Computed values

- α-cristobalite SiO2(101) surface with 4.9 single silanol groups per nm², band of the rock of CH3 bonded to C (the 4th highest in wavenumber of 5 such; one mode per cell) at the reacting site after the step O-SiMe3* + [AlMe2(OiPr)]2 → O-Al2Me3(OiPr)2* + SiMe4 (earlier: SiMe3(NMe2) binds at O-H and loses NMe2 as HNMe2), computational cell 1.6 nm² in area: r²SCAN+rVV10 (remark: such values missed their lab check in r2SCAN+rVV10; the product may have lower forms) harmonic vibrational frequency 516 cm⁻¹, harmonic frequency of the deuterated isotopologue (D replacing H) 446 cm⁻¹
- wurtzite GaN (P6_3mc, #186), nitrogen-site vacancy neighboring a sulfur atom occupying a nitrogen lattice site (V_N–S_N), charge +1, C1 symmetry, local vibrational mode: the 2nd highest of 3, in a phonon gap: HSE06 at r²SCAN's lattice (remark: its lab check passed, but had no case like this) harmonic frequency 385 cm⁻¹
- bare Mo(110), band of the symmetric stretch of H bonded to Mo and Si (mixed with the antisymmetric stretch of H bonded to Mo and Si; 4 modes per cell) at the reacting site after the step Si2H6 → SiH3* + SiH3*, 1.1 nm² cell: rev-vdW-DF2 (remark: such values missed their lab check in r2SCAN+rVV10; the product may have lower forms) intensity-weighted harmonic frequency ΣI_iω_i/ΣI_i 1456 cm⁻¹
- W(110) with 0.5 ML O in threefold hollows, (2×1), band of the symmetric N-C stretch of CH3 bonded to N (one mode per cell) at the reacting site after the step SiMe3(NMe2) → SiMe3* + NMe2*, computational cell 1.1 nm² in area: rev-vdW-DF2 (remark: such values missed their lab check in r2SCAN+rVV10; the product may have lower forms) harmonic vibrational frequency 895 cm⁻¹
- amorphous HfO2 surface with 6.7 OH groups per nm², band of the O-H stretch of hydrogen-bonded OH bonded to two Hf (the higher in wavenumber of 2 such; one mode per cell) at the reacting site after the step O-HfCl3* + H2O → O-HfCl2(OH)* + HCl (earlier: HfCl4 binds at O-H and loses Cl as HCl), computational cell 1.2 nm² in area: r²SCAN+rVV10 (remark: such values missed their lab check in r2SCAN+rVV10; one small patch, and a learned potential made the glass; the product may have lower forms) harmonic vibrational frequency 3601 cm⁻¹, harmonic frequency of the deuterated isotopologue (D replacing H) 2621 cm⁻¹
- otherwise hydrogen-terminated Si(110) surface, band of the bend of SiH bonded to three Si (mixed with the bend of SiH bonded to Ge and two Si; 4 modes per cell) beside the reacting site before the step SiH2Cl2(g) → SiH2Cl* + Cl* (at two bonded surface atoms (bare Si and bare Ge)), computational cell 1.3 nm² in area: rev-vdW-DF2 intensity-weighted harmonic frequency ΣI_iω_i/ΣI_i 602 cm⁻¹
- wurtzite AlN (P6_3mc, #186), native nitrogen interstitial neighboring a scandium atom occupying an aluminum lattice site (N_i–Sc_Al), charge +2, C1 but nearly Cs symmetry, local vibrational mode: the only one, mainly a stretch of N-N: PBEsol at r²SCAN's lattice harmonic frequency 1758 cm⁻¹
- cuprite (Cu2O), interstitial hydrogen atom (H_i), charge +1, Cs symmetry, local vibrational mode: the 4th highest of 6 found about its light atoms, mostly of atoms other than the defect's H, in a phonon gap: r2SCAN meta-GGA (remark: its lab check passed, but had no case like this; the structure may be metastable in r2SCAN) harmonic frequency 480 cm⁻¹, harmonic frequency with the defect's H replaced by D 465 cm⁻¹, harmonic frequency ω with an O atom 0.98 Å away from the defect's H labeled as ¹⁸O instead of ¹⁶O 462 cm⁻¹